We ran r2SCAN+rVV10 on monoclinic Ba<sub>2</sub>BiTe<sub>4</sub> [C2/m] and found that its orbital-resolved DOS at E<sub>F</sub> for Ba 5d (eV⁻¹ per Ba atom) is 0.061, its orbital-resolved DOS at E<sub>F</sub> for Bi 6s (eV⁻¹ per Bi atom) is 0.11, its orbital-resolved DOS at E<sub>F</sub> for Bi 6p (eV⁻¹ per Bi atom) is 0.13, its orbital-resolved DOS at E<sub>F</sub> for Te 5s (eV⁻¹ per Te atom) is 0.011 and its orbital-resolved DOS at E<sub>F</sub> for Te 5p (eV⁻¹ per Te atom) is 0.45.